Computed values

With r²SCAN, we obtain for ordered FeIn1.5Ga0.5Se4 [C2, monoclinic] (remark: doubtful: it includes the strain energy of another functional's geometry) a mixing energy relative to FeIn2Se4 and FeGa2Se4 in the I-42m structure of 3.376 meV/atom.
With HISS+SOC, we obtain for the (11-20) surface plane of HgAsP [R3m, rhombohedral] (film 3.5 angstroms in thickness) an E_vac − EF of 4.45 eV.
With MACE-MPA-0 (machine-learned potential), we obtain for neutral V(Hf) (next to 1 N and 2 O) in Hf4NO [P-1, triclinic] (36-atom cell, chemical potentials of the pure elements) a formation enthalpy of 2.46 eV.
Calculations on Au3InSbBi [P2_1/m, monoclinic] with GAM yield a computed bandgap energy of 0.00 eV.
Calculations on InAsO4 [I41/amd] with WC yield a computed bandgap energy of 1.65 eV.
With OFR2, we obtain for LiNbOsSn [F-43m, cubic] a computed widest DOS gap near the Fermi level EF of 0.442 eV and a computed HOMO-LUMO energy gap ΔEHL of 0.442 eV.
Calculations on the (001) surface plane of NaO2 [Pa-3, cubic] (film 10.9 angstroms in thickness) with HSE yield an IP of 5.24 eV.
With SCAN+rVV10, we obtain for neutral V(O) (next to 1 As and 1 Mn) in H2MnAsO5 [C2/c, monoclinic] (36-atom cell, chemical potentials of the pure elements) (remark: not the ground state; doubtful: it includes the strain energy of another functional's geometry) a formation enthalpy of 2.72 eV.